DFT results

crystal  symmetry  functional  result
SnInRbBr6  P312  r²SCAN+rVV10  mean Bader effective charge QB of Rb 0.86 e; mean Bader effective charge QB of In 1.55 e; mean Bader effective charge QB of Sn 1.21 e; mean Bader effective charge QB of Br -0.60 e
Ga2In3Mg8  Cmmm  r²SCAN  mean Bader effective charge QB of Mg 1.45 e; mean Bader effective charge QB of In -1.74 e; mean Bader effective charge QB of Ga -3.17 e
ZrUBaO6  P-31c  r²SCAN  mean Bader effective charge QB of Ba 1.70 e; mean Bader effective charge QB of U 2.96 e; mean Bader effective charge QB of Zr 2.63 e; mean Bader effective charge QB of O -1.21 e
RhZnSr2O6  P2_1/c  r²SCAN  mean Bader effective charge QB of Sr 1.64 e; mean Bader effective charge QB of Zn 1.43 e; mean Bader effective charge QB of Rh 1.96 e; mean Bader effective charge QB of O -1.11 e
WTl2OCl5  I4mm  r²SCAN+U+rVV10  mean Bader effective charge QB of Tl 0.81 e; mean Bader effective charge QB of W 2.46 e; mean Bader effective charge QB of O -0.91 e; mean Bader effective charge QB of Cl -0.63 e
In2Mg2Ba  P4/mmm  r²SCAN  mean Bader effective charge QB of Ba 1.22 e; mean Bader effective charge QB of Mg 1.21 e; mean Bader effective charge QB of In -1.82 e
Al2IrCoFe2Hf2  P-4m2  r²SCAN  mean Bader effective charge QB of Hf 1.54 e; mean Bader effective charge QB of Fe -0.97 e; mean Bader effective charge QB of Co -1.63 e; mean Bader effective charge QB of Ir -2.88 e; mean Bader effective charge QB of Al 1.69 e
W-phase Zn2MgY  -  r²SCAN  mean Bader effective charge QB of Y 1.46 e; mean Bader effective charge QB of Mg 1.51 e; mean Bader effective charge QB of Zn -1.48 e
FeNi15Zn4  P4/mmm  r²SCAN  mean Bader effective charge QB of Fe 0.53 e; mean Bader effective charge QB of Ni -0.12 e; mean Bader effective charge QB of Zn 0.32 e
SnAl2MgO6  R3  r²SCAN  mean Bader effective charge QB of Mg 1.76 e; mean Bader effective charge QB of Al 2.59 e; mean Bader effective charge QB of Sn 2.55 e; mean Bader effective charge QB of O -1.58 e
O3-sodium chromium oxide  R-3m  r²SCAN+U  mean Bader effective charge QB of Na 0.86 e; mean Bader effective charge QB of Cr 1.82 e; mean Bader effective charge QB of O -1.34 e
In2Rh2Y  P2_1/m  r²SCAN  mean Bader effective charge QB of Y 1.74 e; mean Bader effective charge QB of Rh -1.11 e; mean Bader effective charge QB of In 0.24 e
C10H15N3O4  Pc  r²SCAN+rVV10  mean Bader effective charge QB of C 0.32 e; mean Bader effective charge QB of H 0.18 e; mean Bader effective charge QB of O -0.92 e; mean Bader effective charge QB of N -0.75 e
CuYPbSe2S  Cmcm  r²SCAN  mean Bader effective charge QB of Pb 1.11 e; mean Bader effective charge QB of Y 1.95 e; mean Bader effective charge QB of Cu 0.34 e; mean Bader effective charge QB of Se -1.10 e; mean Bader effective charge QB of S -1.20 e
CeCsP4O12  P2_1  r²SCAN+U  mean Bader effective charge QB of Cs 0.93 e; mean Bader effective charge QB of Ce 2.38 e; mean Bader effective charge QB of P 3.87 e; mean Bader effective charge QB of O -1.57 e
GaRhFeMn  P-4m2  r²SCAN  mean Bader effective charge QB of Mn 0.65 e; mean Bader effective charge QB of Fe 0.13 e; mean Bader effective charge QB of Rh -0.98 e; mean Bader effective charge QB of Ga 0.20 e